DFT results

an O vacancy near the interface of amorphous HfO2 on amorphous In2O3, 1.6 Å into the amorphous In2O3 from interface 2, total charge 0, reaction: the O vacancy + H2 → 2 H on its cations by r2SCAN (remark: one path at one site in one model; may include a change elsewhere in the stack; not checked against measurements) → reverse barrier 0.80 eV
SiO2 glass with six Si atoms per OH group (represented by Si36O75H6), reaction Si-O + H2O → Si-OH + H-O of one molecule with one Si-O bond, at one 1.63 Å bond picked for a low transition state, with the attacked Si bonded to 4 O, and the leaving O to 2 Si at an angle of 138° to the bond, with the molecule beside it, before it reacts by r²SCAN+rVV10 (remark: the glass is a bond-switching model) → Bader charge of the attacked Si 3.26 e, Bader charge of the leaving O -1.64 e, Bader charge of the molecule's O -1.24 e, Bader charge of the transferred H 0.62 e
gas-phase dissociation Ta(NtBu)(NEt2)3 → Ta(NEt2)3 + NtBu by ωB97M-V//ωB97X-D3(BJ) (remark: not checked against measurements) → bond dissociation energy at 0 K 6.22 eV
alpha-Al2O3, Au at an interstitial site, net spin 1 μB at charge +2 and 0 μB at charge +1 by r2SCAN (remark: the same atoms are lower as another defect; it has rearranged away from the named sites; such barriers missed their lab check, and real ones can be far lower) → classical capture barrier from the configuration-coordinate curves (electron capture at charge +2) 2.35 eV, Marcus capture barrier (electron capture at charge +2) 2.27 eV, classical capture barrier from the configuration-coordinate curves (hole capture at charge +1) 0.32 eV, Marcus capture barrier (hole capture at charge +1) 0.12 eV